According to ωB97M-V//ωB97X-D3(BJ), the gas-phase reaction MoCl5 + Si(OH)2(OSiH3)2 → Mo(OSi(OH)(OSiH3)2)Cl4 + HCl (second reactant: a molecular model of a geminal silanol; surface modeled: silica) (remark: not checked against measurements) has a H(products) − H(reactants) at 298 K of -55.6 kJ mol⁻¹, a Gibbs free energy change for the reaction at 100 °C and 1 bar of -33.9 kJ mol⁻¹, a Gibbs free energy change for the reaction at 200 °C and 1 bar of -27.5 kJ mol⁻¹, a Gibbs free energy change for the reaction at 300 °C and 1 bar of -21.1 kJ mol⁻¹ and a Gibbs free energy change for the reaction at 400 °C and 1 bar of -14.6 kJ mol⁻¹.
According to PBE0-D3(BJ), the gas-phase reaction Ir(EtCp)(chd) → Ir(CH3)(chd) + cyclo[C(CH2)CHCHCHCH] (chd: 1,3-cyclohexadiene) (remark: not checked against measurements) has a 298 K enthalpy of reaction of 349.8 kJ mol⁻¹ and an entropy of reaction at 298 K and 1 bar of 203 J/(mol K).
According to CCSD(T)//PBE0-D3(BJ), the gas-phase reaction CH3CH2CH3 → CH3CHCH3 + H (remark: not checked against measurements) has a 298 K enthalpy of reaction of 411.4 kJ mol⁻¹.
According to PW6B95-D3(BJ)//ωB97X-D3(BJ) (ωB97X-V for some structures), gas-phase SiH₂Cl₂ activation by Ru(C₆H₆) through oxidative addition to yield Ru(SiH₂Cl)(C₆H₆)Cl (remark: the same calculation in ωB97M-V missed its lab check on transition metals' reaction enthalpies) has a H(products) − H(reactants) at 298 K of -195.5 kJ mol⁻¹.
At the ωB97M(2)//PBE0-D3(BJ) level, the gas-phase reaction Ta(iBu)Cl4 → TaHCl4 + Me2C=CH2 (remark: not checked against measurements) shows a molar enthalpy of reaction, Δ_rH_m, at 298 K of 107.9 kJ mol⁻¹.
At the CCSD(T)//PBE0-D3(BJ) level, the gas-phase reaction CH2CHC(O)CHCHCCH → CHCCHCHCO + CH2CH (remark: not checked against measurements) shows a 298 K enthalpy of reaction of 372.0 kJ mol⁻¹.
According to r²SCAN-D4//PBE0-D3(BJ), the gas-phase reaction Ag(OEt) → Ag(OH) + C2H4 (remark: not checked against measurements) has a molar enthalpy of reaction, Δ_rH_m, at 298 K of 68.5 kJ mol⁻¹.
At the PBE0-D3(BJ) level, the gas-phase reaction Sn(NEtMe)4 → SnH(NEtMe)3 + MeN=CHMe (remark: not checked against measurements) shows a molar enthalpy of reaction, Δ_rH_m, at 298 K of 82.9 kJ mol⁻¹ and an entropy of reaction at 298 K and 1 bar of 185 J/(mol K).
At the rev-vdW-DF2//PBE0-D3(BJ) level, the gas-phase reaction CH2CCHCCH → CHCCHCCH + H (remark: not checked against measurements) shows a 298 K enthalpy of reaction of 355.0 kJ mol⁻¹.
According to r²SCAN-D4//PBE0-D3(BJ), the gas-phase reaction Bi(OMe)3 + NH3 → Bi(NH2)(OMe)2 + MeOH (remark: not checked against measurements) has a molar enthalpy of reaction, Δ_rH_m, at 298 K of 35.7 kJ mol⁻¹.
At the CCSD(T)//PBE0-D3(BJ) level, the gas-phase reaction Pd(acac)2 + H2 → PdH(acac) + Hacac (acac: acetylacetonato) (remark: not checked against measurements) shows a molar enthalpy of reaction, Δ_rH_m, at 298 K of 151.5 kJ mol⁻¹.
At the PBE0-D3(BJ) level, the gas-phase reaction VEt4 + H2O → VEt3(OH) + C2H6 (remark: not checked against measurements) shows a molar enthalpy of reaction, Δ_rH_m, at 298 K of -152.5 kJ mol⁻¹ and an entropy of reaction at 298 K and 1 bar of 6 J/(mol K).
At the ωB97M(2)//PBE0-D3(BJ) level, the gas-phase reaction Cr(Me-amd)3 + H2O → Cr(OH)(Me-amd)2 + HMe-amd (Me-amd: N,N'-dimethylacetamidinato) (remark: not checked against measurements) shows a molar enthalpy of reaction, Δ_rH_m, at 298 K of 72.5 kJ mol⁻¹.
At the PBE0-D3(BJ)//ωB97X-D3(BJ) level, the gas-phase formation of IrI(CO)₃ and CH₃CHCH₂ from Ir(CH₂CHCH₂)(CO)₃ and HI by protonolysis (remark: the same calculation in ωB97M-V missed its lab check on transition metals' reaction enthalpies) shows a H(products) − H(reactants) at 298 K of -89.3 kJ mol⁻¹.
According to ωB97M-V//PBE0-D3(BJ), the gas-phase reaction B(NEt2)3 + H2S → B(NEt2)2(SH) + HNEt2 (remark: not checked against measurements) has a molar enthalpy of reaction, Δ_rH_m, at 298 K of 22.9 kJ mol⁻¹, a ΔG (298 K, 1 bar) of 9 kJ mol⁻¹, a ΔG (500 K, 1 bar) of -3 kJ mol⁻¹ and a ΔG (700 K, 1 bar) of -15 kJ mol⁻¹.
At the r²SCAN-D4//ωB97X-D3(BJ) level, the gas-phase silylation SiH3N(CH3)2 + Si2H6 → CH3N(CH3)SiH2SiH3 + SiH4 (remark: not checked against measurements) shows a H(products) − H(reactants) at 298 K of 3.9 kJ mol⁻¹.